amorphous Si3N4 with 4.3 NH2 and 4.3 NH per nm², etch step (*N)3Si(NH2) + HF(g) → (*N)2SiF(NH2) + *NH (HF breaking the Si-N back bond), at the Si that starts bonded to N at 1.73, N at 1.73, N at 1.79 and N at 1.79 Å, whose 1.79 Å bond breaks, 1.16 nm² cell by rev-vdW-DF2//r2SCAN+rVV10 (remark: not checked against measurements; one patch of a glass that a learned potential made; one site of one small amorphous model; the surface is metastable, as it has a lower form) -> binding energy of the reactant to the surface (negative if bound) -0.73 eV, product energy relative to the separated reactants at the best site found -1.90 eV
otherwise hydrogen-terminated GaN(0001) surface with one substitutional aluminum atom on the nearest same-sublattice top-layer site not bonded to the reaction site, reaction NH3(g) + CH3* → NH2* + CH4(g) (exchange with a surface group; the molecule's H atom bonds to the surface group's C atom, and the rest of the molecule stays on the surface) at a surface Ga atom, 75% H coverage of the top-layer atoms, H bonded to a neighbouring Ga, lateral cell area 1.05 nm² by r2SCAN+rVV10 (remark: not checked against measurements) -> binding energy before reaction (negative if bound) -2.03 eV, energy of the separated products relative to the separated reactants -0.84 eV, pre-desorption reaction energy, from separated reactants to adsorbed products -0.70 eV
otherwise H-terminated Si$_{0.5}$Ge$_{0.5}$(001)-(2×1), coherently strained to Si (−2.0% strain), reaction SiHCl3(g) → SiHCl2* + Cl* (dissociative adsorption) at the two atoms of one dimer (bare Si and bare Si), 2.36 nm² surface cell by r2SCAN+rVV10 (remark: not checked against measurements; one random arrangement of the alloy) -> binding energy before reaction (negative if bound) -0.41 eV, product energy referenced to the separated reactants -2.42 eV
Si(001)-(2×1) with H on the surrounding sites and one Ga atom in the nearest non-bonded equivalent top-layer site, reaction SiH2Cl2(g) → SiH2Cl* + Cl* (dissociative adsorption) at the two atoms of one dimer (bare Si and bare Si), Ga without H, 2.36 nm² supercell by r2SCAN+rVV10 (remark: not checked against measurements) -> binding energy before reaction (negative if bound) -0.50 eV, product energy referenced to the separated reactants -2.44 eV
fluorinated (-111) facet of m-HfO$_{2}$ carrying 18.3 F per square nanometre, ligand transfer F* + SOCl2 → Cl* + SOFCl, which hands Cl to a top Hf atom (originally bonded to 5 F and 3 O), 1.31 nm² surface cell by r2SCAN+rVV10 (remark: not checked against measurements; the starting site has a lower form; the surface is metastable, as it has a lower form) -> initial-state adsorption energy E$_{ads}$ (negative values indicate binding) -0.72 eV
H-terminated Si(100)-(2×1), one H per dimer atom, etch step H2O2(g) → H2O (near the surface, with no covalent bond to it) + O (on its neighbour Si and a further Si), with the surface's Si-Si parted (the first reaction of H2O2 near the Si-Si back bond of (*Si)2(*SiH)SiH), 1.18 nm² surface cell by r2SCAN+rVV10 (remark: not checked against measurements) -> initial-state adsorption energy E$_{ads}$ (negative values indicate binding) -0.30 eV, energy of reaction, separated reactants to product -4.96 eV
clean In$_{2}$O$_{3}$(111), bixbyite (D5_3) structure, ligand transfer O* + Hacac → O-H* + acac*, which hands acac to a top In atom (originally bonded to 5 O), 1.78 nm² surface cell by rev-vdW-DF2//r2SCAN+rVV10 (remark: not checked against measurements) -> initial-state adsorption energy E$_{ads}$ (negative values indicate binding) -1.12 eV, energy of reaction, separated reactants to product -1.30 eV, reaction energy (from the separated reactants to the product, in the surface's lowest form found) -1.73 eV
a-SiO$_{2}$ (4.1 F/nm²), etch step (*O)SiF3 + FNO(g) → *ONO + SiF4(g) (FNO breaking the last Si-O back bond; once the site has reacted with 1 HF), scission of the 1.61 Å bond at the Si with starting bonds Si-F 1.56, 1.57, 1.57 Å and Si-O 1.61 Å, in-plane cell area 1.45 nm² by HSE06-D3(BJ)//r2SCAN+rVV10 with a CCSD(T) cluster correction (remark: not checked against measurements; one patch of a glass that a learned potential made; one site of one small amorphous model; the surface is metastable, as it has a lower form) -> binding energy of the reactant to the surface (negative if bound) -0.17 eV, ΔE$_{rxn}$ with reactants and products at infinite separation -0.09 eV, energy change on forming the adsorbed products from the separated reactants -0.32 eV, desorption energy of the gas-phase product 0.23 eV
surface-fluorinated wurtzite ZnO(10-10), θ(F) = 11.9 nm⁻², ligand transfer F* + BCl3 → Cl* + BFCl2, which hands Cl to a top Zn atom (originally bonded to 4 F and 1 O), 1.34 nm² surface cell by RPBE//r2SCAN+rVV10 (remark: not checked against measurements; the surface is metastable, as it has a lower form) -> initial-state adsorption energy E$_{ads}$ (negative values indicate binding) 0.22 eV, ΔE (separated reactants → separated products) -0.95 eV, energy of the adsorbed product state with respect to the separated reactants -0.68 eV, E$_{des}$ of the gaseous product -0.27 eV
Ge(110)-H surface, reaction BCl3(g) + H* → BCl2* + HCl(g) (exchange with a surface group; the two bonds swap partners) at a surface Ge atom, 1.36 nm² surface cell by rev-vdW-DF2//r2SCAN+rVV10 (remark: not checked against measurements) -> binding energy before reaction (negative if bound) -0.27 eV, energy of the separated products relative to the separated reactants 0.69 eV, pre-desorption reaction energy, from separated reactants to adsorbed products 0.56 eV, product desorption energy 0.14 eV
clean Ge(001)-(2×1) surface, reaction SiH4(g) → SiH3* + H* (dissociative adsorption; SiH3 goes to the Sn atom and H to the Ge atom) at neighbouring atoms of two dimers in one row (bare Ge and bare Sn), 2.56 nm² surface cell by r2SCAN+rVV10 (remark: not checked against measurements) -> binding energy before reaction (negative if bound) -0.36 eV, product energy referenced to the separated reactants -0.95 eV
stepped (000-1) surface of 4H-SiC (bilayer step height), all other surface sites capped by H, reaction PH3(g) → PH2* + H* (dissociative adsorption; PH2 goes to the Si atom and H to the C atom) at an atom of a step's edge and the lower terrace's nearest (bare Si and bare C), 2.62 nm² surface cell by RPBE//r2SCAN+rVV10 (remark: not checked against measurements) -> binding energy before reaction (negative if bound) -0.66 eV, product energy referenced to the separated reactants -2.93 eV
hydroxylated α-Al2O3(0001), with 15.3 bridging OH per nm², reaction O-H* + SiH4 → O-SiH3* + H2 (first ligand exchange), 1.37 nm² cell by ωB97M-V//r2SCAN+rVV10 (remark: not checked against measurements) -> binding energy before reaction (negative if bound) -0.31 eV, energy of the separated products relative to the separated reactants 0.77 eV, reaction energy at the most stable site found, from separated reactants to separated products -1.00 eV, pre-desorption reaction energy, from separated reactants to adsorbed products 0.66 eV, product desorption energy 0.11 eV
bare (010) face of alpha-phase MoO$_{3}$, ligand transfer O* + MoF6 → O-MoF5* + F*, which hands F to a top Mo atom (originally bonded to 6 O), 1.29 nm² surface cell by rev-vdW-DF2//r2SCAN+rVV10 (remark: not checked against measurements; the slab may be too thin) -> initial-state adsorption energy E$_{ads}$ (negative values indicate binding) -0.23 eV, energy of reaction, separated reactants to product 0.48 eV
pristine amorphous InGaZnO$_{4}$ surface, etch step *Zn + *OH + HF(g) → *Zn-F + H2O(g) (HF turning OH into H2O, with its F going to Zn; once the site has reacted with 1 HF), 1.16 nm² surface cell by r2SCAN+rVV10 (remark: not checked against measurements; one patch of a glass that a learned potential made) -> initial-state adsorption energy E$_{ads}$ (negative values indicate binding) -0.27 eV, reaction energy from the separated reactants to the separated products, at the best site found 0.26 eV
amorphous Ta2O5 with 4.7 OH per nm², reaction O-H* + Ti(OiPr)4 → O-Ti(OiPr)3* + iPrOH (first ligand exchange), 1.27 nm² cell by rev-vdW-DF2//r2SCAN+rVV10 (remark: not checked against measurements; one patch of a glass that a learned potential made) -> binding energy before reaction (negative if bound) -1.95 eV, energy of the separated products relative to the separated reactants -0.90 eV, reaction energy at the most stable site found, from separated reactants to separated products -1.35 eV, pre-desorption reaction energy, from separated reactants to adsorbed products -1.72 eV, product desorption energy 0.82 eV